Simulation summary

## BaCaZnAs2 (Cmc21)
HSE06 results
calculated Eg: 1.1 eV

## In5Ge (P2/m)
SG4 results
calculated Eg: 0.0 eV